RPBE//rev-vdW-DF2 run on Ru(0001): SiHOC(CF3)(CHC(CF3)(O))* -> SiOC(CF3)(CHC(CF3)(O))* + H* finished: activation energy from the adsorbed reactant = 0.12 eV